PBE0-D3(BJ) gives the gas-phase reaction V(NtBu)(OiPr)3 → V(NtBu)(OiPr)2 + OiPr a V-O bond distance to the departing ligand in the reactant complex of 1.766 angstrom, a cumulative Wiberg-Mayer bond order of the leaving ligand to the remaining fragment of 0.91, an inverse compliance constant of the breaking bond of 376 N/m, an atoms-in-molecules (AIM) charge on the leaving ligand in the reactant of -0.53 e and an electronic bond dissociation energy without fragment relaxation of 395 kJ/mol.
PBE0-D3(BJ) gives the gas-phase reaction VCl3(OtBu) → VCl3 + OtBu a V-O bond distance to the departing ligand in the reactant complex of 1.694 angstrom, a cumulative Wiberg-Mayer bond order of the leaving ligand to the remaining fragment of 1.21, an inverse compliance constant of the breaking bond of 464 N/m, an atoms-in-molecules (AIM) charge on the leaving ligand in the reactant of -0.37 e and an electronic bond dissociation energy without fragment relaxation of 370 kJ/mol.